Simulation summary

CaTiO3 (R-3c)
functional: r2SCAN meta-GGA
formation energy from the elements: -3.43 eV/atom
experiment: CaTiO3 (Pnma): formation enthalpy -1660.6 kJ/mol (298 K)

Ni₅Ir₄Si₄ (I4/m)
functional: r2SCAN meta-GGA
formation energy from the elements: -0.44 eV/atom

LiMg4V3O12 (I-42d)
functional: r2SCAN meta-GGA
formation energy from the elements: -2.80 eV/atom

Ba₄Sn₃MoO₁₂ (I4/mmm)
functional: r2SCAN+U
formation energy from the elements: -2.56 eV/atom